Computed values

[rev-vdW-DF2] MoO₂Br–Br bond-breaking step MoO₂Br₂* → MoO₂Br* + Br* on Si-terminated Mo₃Si(110) with 7.4 CH₃ nm⁻² preadsorbed, 1.35 nm² surface supercell (remark: the layer has a lower arrangement that the search missed; the surface itself rearranges; the layer rearranges into a higher form than its reference, and a lower one may exist): transition-state Mo–Br bond length for the bond being broken = 3.08 Å, abs(ν_imag) at the TS, rigid slab = 51 cm⁻¹, net Bader charge on the adsorbate in the activated complex = -2.79 e, ZPE difference between transition state and initial state = -0.01 eV
[HSE06 ΔSCF] Al2O3 on Al0.25Ga0.75N(0001), Ga atom (bonded to 4 N at 1.86 to 2.00 Å; 1.9 Å from the defect's centre; 1.6 Å into the Al0.25Ga0.75N from the interface at the N face (000-1) of Al0.25Ga0.75N) at an N dangling bond (backed by three Ga) (charge -1; 1.0 Å into the Al0.25Ga0.75N from the interface at the N face (000-1) of Al0.25Ga0.75N) in a stack (remark: atoms' shifts narrowly missed their lab check; one small model of the interface; the glass has partly ordered): change in the same atom's Ga 2p binding energy on introducing the defect = -0.95 eV
[CCSD(T)//ωB97X-D3(BJ)] bimolecular gas-phase abstraction step GeH₃ + NiCl₂ → GeH₃Cl + NiCl (remark: the same calculation in ωB97M-V missed its lab check on activation energies; its basis overbinds saddles with such heavy atoms, so the barrier is probably too low): transition-state enthalpy at 298 K relative to the separated reactants, doublet path, step 1 of 2 = -166.7 kJ mol⁻¹
[r2SCAN+rVV10] zero-bias junction of FE ZrO₂(001) (Pca2_1) with N-terminated ZrN(111) on both sides, 8 cation planes thick, rock-salt ZrN strained to fit the film, single domain, polarization counted from cubic fluorite, planes counted from the interface that the polarization points away from (remark: not checked against measurements; the electrode is strained by up to 6.2%; an electrode reconstructed; an interface reacted): PDOS of cation plane 7 at the Fermi level = 0.00046 per eV per cation, PDOS of cation plane 8 at the Fermi level = 0.011 per eV per cation
[HSE06 on r2SCAN geometries] amorphous multicomponent oxide with In, Ga and Zn cations in a mole ratio of 5:1:6, O atom (bonded to 1 In and 3 Zn; 2.93 Å from the defect) at interstitial H (charge -1; as a hydroxyl; nearest metals Zn at 2.6 Å, In at 2.7 Å, Ga at 2.8 Å, In at 2.9 Å and In at 2.9 Å) (remark: such values missed their lab check; a learned potential made the glass; it may ionize in a larger cell; metals trap two of the electrons, and in HSE06 such forms are almost never as stable as charge +1): NQCC C_Q for ¹⁷O = 1.34 MHz
[HISS] diamond-cubic germanium, substitutional Pd (Pd_Ge), spin magnetic moments of 0 and 1 μB in charge states 0 and -1, respectively (remark: the spin is unsure; the carrier changes its orbital on the way; from an extrapolated curve; such barriers missed their lab check, and real ones can be far lower): classical thermal barrier for electron capture from the 1D configuration-coordinate model, starting charge state 0 = 0.49 eV
[ωB97M-V//r2SCAN+rVV10] bulk InF3 [R-3c], etch reaction InF3(s) + CF3COOH(g) → InF2(CF3COO)(g) + HF(g) (remark: only r2SCAN+rVV10 has a lab check's verdict): overall reaction energy, normalized per atom removed = 2.99 eV
[r2SCAN] RhAl (CsCl prototype), Σ3 (112)[1-10] symmetric tilt grain boundary, Sn on Al site, solute coverage of one atom per 0.87 nm² (remark: not checked against measurements): impurity segregation energy at the most favourable site with respect to a substitutional lattice site in bulk RhAl (negative = exothermic) = -0.89 eV
[HSE06-D3(BJ)//r2SCAN+rVV10] otherwise clean InSb(110), reaction PH3(g) + Cl* → PH2* + HCl(g) (exchange with a surface group; the molecule's H atom bonds to the surface group's Cl atom, and the rest of the molecule stays on the surface) at a surface In atom, a neighbouring Sb bears H, 1.80 nm² cell (remark: not checked against measurements; the barrier may be largely the molecule's release from another site; the saddle may be that of another motion): energy barrier measured from the adsorbed state = 1.28 eV, transition-state energy relative to the separated reactants = 0.30 eV, reverse activation barrier measured from the adsorbed final state = 0.00 eV, overall barrier height, largest energy difference between any state and a later, higher one, counting desorption = 1.88 eV
[PBEsol] zinc-blende ZnS [F-43m], vacancy-assisted diffusion of substitutional Al on Zn sites, path: the lowest for long-range travel, charge -1 (remark: not checked against measurements): migration energy ΔE_m = 1.32 eV, ΔV_m (> 0 if the migration barrier rises under compression) = -3.7 Å3, strain derivative of the migration barrier for biaxial strain in the (001) plane (tensile positive), minimum over orientations = -23 meV/%, strain derivative of the migration barrier for biaxial strain in the (001) plane (tensile positive), maximum over orientations = 89 meV/%, (∂E_m/∂ε)_min over orientations, uniaxial stress along [110], tension positive = -12 meV/%, highest change in migration barrier per unit tensile strain over all orientations, uniaxial stress along [110] = 56 meV/%
[HSE06 ΔSCF on r2SCAN+rVV10 geometries] hydroxyl-terminated beta-Ga₂O₃ (010) surface carrying 5.8 OH/nm² at terminal sites and 5.8 OH/nm² at bridging sites, Mg atom (in C5H5Mg; bonded to 5 C, and to 3 O of the surface) of the adsorbed product of the step O-H* + MgCp2 → O-Mg(C5H5)* + CpH, adsorbate coverage of 0.73 per nm² (remark: its lab check passed, but had no case like this; its calibration, in a metal, may not carry over; the product may have lower forms): Mg 2p3/2 core-level binding energy (CLBE, from the surface's pre-adsorption vacuum level, aligned to one measured peak) = 55.38 eV
[PBEsol] hydroxylated α-cristobalite SiO₂(101) (single silanols, 4.9 OH/nm²), band of the Si-O stretch of OH bonded to Si (the higher in wavenumber of 2 such; one mode per cell) at the reacting site after the step O-SiMe3* + SiH(NMe2)3 → O-SiH(NMe2)2* + SiMe3(NMe2) (earlier: SiMe3(NMe2) binds at O-H and loses NMe2 as HNMe2), 1.6 nm² supercell (remark: not checked against measurements; the product may have lower forms; rough, from few k-points): integrated IR absorption intensity per cell, summed over both in-plane polarisations = 92 km/mol
[PBEsol on HSE06 geometries] c-silicon, Au–S defect pair (Au_Si–S_Si), charge +1, spin 1, about C3v symmetry, nucleus: Si with 4 Si at 2.33 to 2.36 Å, 3.81 Å from the atom with the most spin, mean of 3 alike (remark: the ground state is unsure; the isotropic part lacks core polarization): Si-29 contact hyperfine constant = 1.90 MHz, anisotropic HF interaction constant b for ²⁹Si (defined by A∥ = a + 2b) = -0.54 MHz
[DD-RSH-CAM] zinc-blende CdTe [F-43m], C on Cd's site: zero-phonon line for electron capture in charge state +1 = 1.17 eV, reorganisation energy λ for electron capture by a centre of charge +1 = 0.27 eV, avg. phonon energy (e⁻ capture at q = +1) = 17 meV, lower bound on the Huang–Rhys factor S for electron capture in charge state +1 = 15.7, classical barrier height E_b for radiationless electron capture at defect charge +1 = 0.76 eV, luminescence band maximum for radiative capture of an electron by the defect with charge +1 = 0.90 eV
[r2SCAN+rVV10//rev-vdW-DF2] surface reaction MoOCl₃_ads → MoCl₃_ads + O_ads on Mo(110) with 14.3 × 10¹⁴ cm⁻² of preadsorbed Zn, 1.12 nm² surface supercell (remark: the same calculation in rev-vdW-DF2 missed its lab check on clean surfaces' barriers): reaction barrier measured from the adsorbed reactant = 1.82 eV, apparent activation energy relative to the gas-phase reactant = -0.51 eV, ΔE_TS relative to the clean surface (gas-phase reference for both) = 4.69 eV
[r2SCAN] gold (Au) [Fm-3m], substitutional Sb (Sb_Au) (remark: not checked against measurements): heat of solution of Sb from bulk antimony = 0.60 eV